[DFT-HSE06] ZrWO4 in I41/amd: computed least direct gap = 2.96 eV